DFT results

## CdClF (R3̄m)
r2SCAN+rVV10 results
D_calc: 4.93 g/cm³
energy above the convex hull of competing phases: 4 meV per atom
cohesive energy per atom: 3.15 eV atom⁻¹

## Sc₄Al₄O₁₁ (P1)
r2SCAN results
D_calc: 4.16 g/cm³
energy above the convex hull of competing phases: 93 meV per atom
cohesive energy per atom: 6.64 eV atom⁻¹

## Zr₂Ta₂C₃ (R3̄m)
r2SCAN results
D_calc: 10.28 g/cm³
energy above the convex hull of competing phases: 4 meV per atom
N(E_F): 0.23 per eV per atom

## Lu₃SbO₇ (Cmcm)
r2SCAN results
D_calc: 9.08 g/cm³
energy above the convex hull of competing phases: -27 meV per atom
cohesive energy per atom: 6.42 eV atom⁻¹

## Pt₇Cu (Fm3̄m)
r2SCAN results
D_calc: 19.96 g/cm³
energy above the convex hull of competing phases: -10 meV per atom
cohesive energy per atom: 5.54 eV atom⁻¹
N(E_F): 1.16 per eV per atom
experimental value: density = 19.958 g/cm³ (kitagohaite, Ca7Ge type, calculated from X-ray cell)

## Ba₈Ta₇O₂₄ (P3m1)
r2SCAN results
D_calc: 8.10 g/cm³
energy above the convex hull of competing phases: 46 meV per atom
cohesive energy per atom: 6.81 eV atom⁻¹
N(E_F): 0.12 per eV per atom

## Hf₅NiSb₃ (P6₃/mcm)
r2SCAN results
D_calc: 12.17 g/cm³
energy above the convex hull of competing phases: 11 meV per atom
cohesive energy per atom: 5.48 eV atom⁻¹
N(E_F): 0.60 per eV per atom

## La3AgO (Cmcm)
r2SCAN+rVV10 results
D_calc: 7.11 g/cm³
cohesive energy per atom: 5.06 eV atom⁻¹
N(E_F): 0.97 per eV per atom

## Hf₃SnO₈ (Immm)
r2SCAN+rVV10 results
D_calc: 8.74 g/cm³
energy above the convex hull of competing phases: 56 meV per atom
cohesive energy per atom: 7.19 eV atom⁻¹

## Mg3ZnO4 (Pm-3m)
r2SCAN results
D_calc: 4.46 g/cm³
energy above the convex hull of competing phases: 22 meV per atom
cohesive energy per atom: 4.86 eV atom⁻¹

## Ba₃O (P6₃/mcm)
r2SCAN results
D_calc: 4.07 g/cm³
energy above the convex hull of competing phases: 72 meV per atom
cohesive energy per atom: 3.56 eV atom⁻¹
N(E_F): 0.84 per eV per atom

## BaMg₂S₃ (Immm)
r2SCAN+rVV10 results
D_calc: 3.41 g/cm³
energy above the convex hull of competing phases: 25 meV per atom
cohesive energy per atom: 4.44 eV atom⁻¹

## Co(SCN)₂ (C2/m)
r2SCAN results
D_calc: 2.44 g/cm³
energy above the convex hull of competing phases: 341 meV per atom
cohesive energy per atom: 4.92 eV atom⁻¹
experimental value: density = 1.955 g/cm³

## BaYAgTe₃ (Cmcm)
r2SCAN+rVV10 results
D_calc: 6.19 g/cm³
energy above the convex hull of competing phases: -32 meV per atom
cohesive energy per atom: 4.37 eV atom⁻¹

## BaTm₂O₄ (Cmcm)
r2SCAN results
D_calc: 8.47 g/cm³
energy above the convex hull of competing phases: 48 meV per atom

## Y₂NiAu (Amm2)
r2SCAN results
D_calc: 8.15 g/cm³
energy above the convex hull of competing phases: 26 meV per atom
cohesive energy per atom: 4.72 eV atom⁻¹
N(E_F): 0.59 per eV per atom

## MgAu₂Ga₂ (P6₃/mmc)
r2SCAN results
D_calc: 9.44 g/cm³
energy above the convex hull of competing phases: 22 meV per atom
cohesive energy per atom: 3.20 eV atom⁻¹
N(E_F): 0.37 per eV per atom

## Zr₄Co₄Ge₇ (I4/mmm)
PBEsol results
D_calc: 8.30 g/cm³
energy above the convex hull of competing phases: -28 meV per atom
N(E_F): 0.52 per eV per atom

## ZrS₅ (Cmcm)
vdW-DF3-opt2 results
D_calc: 3.16 g/cm³
energy above the convex hull of competing phases: 131 meV per atom
N(E_F): 0.01 per eV per atom

## BaAu₃Cd₂ (Cmcm)
r2SCAN results
D_calc: 10.60 g/cm³
energy above the convex hull of competing phases: 8 meV per atom
cohesive energy per atom: 2.92 eV atom⁻¹
N(E_F): 0.39 per eV per atom

## Ba₃GaGe₃ (Imm2)
r2SCAN results
D_calc: 5.39 g/cm³
energy above the convex hull of competing phases: 12 meV per atom
cohesive energy per atom: 3.61 eV atom⁻¹
N(E_F): 0.38 per eV per atom

## Ca₂RuIrO₆ (P2₁/c)
r2SCAN results
D_calc: 6.86 g/cm³
energy above the convex hull of competing phases: 12 meV per atom
cohesive energy per atom: 5.43 eV atom⁻¹
N(E_F): 0.05 per eV per atom

## LiGdS₂ (R3̄m)
r2SCAN results
D_calc: 4.53 g/cm³
energy above the convex hull of competing phases: -32 meV per atom
cohesive energy per atom: 4.95 eV atom⁻¹

## TiNb5C6 (C2/m)
r2SCAN results
D_calc: 7.30 g/cm³
energy above the convex hull of competing phases: -1 meV per atom
cohesive energy per atom: 7.59 eV atom⁻¹
N(E_F): 0.35 per eV per atom